Simulation summary

Fe5Co2 in #12 / PBEsol+SOC / net spin moment: 2.27 μB/atom